| formula | symmetry | case | functional | remark | highest-frequency Γ mode without LO–TO splitting [cm⁻¹] |
|---|---|---|---|---|---|
| LaPdNi4 | No. 65 | - | MACE-MPA-0 (machine-learned potential) | without LO-TO splitting | 264 |
| ZrPtSe2Te2 | No. 156 | ε_[11-20] = -0.75%, uniaxial | rVV10 | without LO-TO splitting | 224 |
| AgAl2AsTe2 | No. 119 | - | r2SCAN meta-GGA | without LO-TO splitting | 368 |
| Y3PdAg2 | No. 123 | pressure: 1 GPa | PET-MAD-S 1.6 (machine-learned potential) | without LO-TO splitting | 162 |
| ScTi2Zn6 | No. 191 | - | PET-OMat-S (machine-learned potential) | without LO-TO splitting | 249 |
| TiPt5P | No. 123 | [110], [001] shear strain component = +0.75% | MACE-MPA-0 (machine-learned potential) | without LO-TO splitting | 314 |
| ordered CdS0.25Se0.75 | No. 31 | pressure: 6 GPa | Hartree-Fock | without LO-TO splitting | 300 |
| CoAl2 | No. 225 | - | HSE06 hybrid DFT | without LO-TO splitting | 334 |
| AuCa | Cmcm | - | PET-OMAD-S (machine-learned potential) | without LO-TO splitting | 196 |
| HfAg5 | No. 123 | under biaxial strain of +1% in the (001) plane | r2SCAN meta-GGA | without LO-TO splitting | 163 |
| Sn2Ge3S2Te3 | No. 8 | ε_[100] = -1%, uniaxial | PET-MAD-S 1.6 (machine-learned potential) | without LO-TO splitting | 258 |
| BaY | No. 65 | - | DFT (PBEsol) | without LO-TO splitting | 102 |
| Ba3La | Cmmm | - | r2SCAN meta-GGA | without LO-TO splitting | 75 |
| ordered AlP0.5As0.5 | No. 166 | under biaxial strain of +1.6% in the (0001) plane | r2SCAN meta-GGA | without LO-TO splitting | 351 |
| RbCuS | No. 194 | - | vdW-DF2 | without LO-TO splitting | 160 |
| SrCd2TeO6 | No. 148 | - | MACE-MPA-0+D3(BJ) (machine-learned potential) | without LO-TO splitting | 689 |
| In4AsPSb2 | I-4 | +2% uniaxial strain along [001] | r2SCAN meta-GGA | without LO-TO splitting | 297 |
| LiIrTe2 | No. 164 | [11-20], [1-100] shear strain component = +2.25% | PET-OMAD-S (machine-learned potential) | without LO-TO splitting | 331 |
| GeSnSSe | No. 8 | - | DFT (PBEsol) | without LO-TO splitting | 277 |
| La6Al2NO | No. 225 | - | DFT (PBEsol) | without LO-TO splitting | 379 |
| ZnLi3 | No. 221 | - | HSE06 hybrid DFT | without LO-TO splitting | 394 |
| ordered Zr0.5Ti0.5Se2 | No. 10 | biaxially strained by +3% in the (100) plane, cell otherwise fixed | rVV10 | without LO-TO splitting | 247 |
| Sr2CaTe3 | P-3m1 | - | r2SCAN meta-GGA | without LO-TO splitting | 199 |
| TiSn2Se6 | P-31m | - | rVV10 | without LO-TO splitting | 233 |
| BaEuIr2Ge6 | No. 38 | - | MACE-MPA-0 (machine-learned potential) | without LO-TO splitting | 232 |
| Ga4AlPAs4 | No. 160 | biaxially strained by -2.25% in the (0001) plane, cell otherwise fixed | PET-OMat-S+D3(BJ) (machine-learned potential) | without LO-TO splitting | 454 |
| Ni2InAuSn2 | P-4m2 | - | DFT (PBEsol) | without LO-TO splitting | 213 |
| SrOBr | No. 12 | pressure: 3 GPa | r2SCAN+D3(BJ) | without LO-TO splitting | 827 |
| Ag2CuSbTe4 | I-42m | - | r2SCAN meta-GGA | without LO-TO splitting | 170 |
| Cd3HgZn2Te6 | Cm | +3% biaxial strain in the (100) plane | Stillinger-Weber (force field) | without LO-TO splitting | 255 |
| Pb3ZnSnTe5 | No. 160 | in the Pb3CdSnTe5 lattice | DFT (PBEsol) | without LO-TO splitting | 127 |
| YRuCu | Imma | - | HISS | without LO-TO splitting | 253 |